dipotassium nickel tetrafluoride in I4/mmm by r2SCAN+U -> ΔE to next VB (same spin) 0.00 eV
Tl₂AgInF₆ in Fm-3m by r2SCAN -> ⟨q_Bader⟩(Tl) 0.90 e, ⟨q_Bader⟩(Ag) 0.81 e, ⟨q_Bader⟩(In) 2.16 e, ⟨q_Bader⟩(F) -0.79 e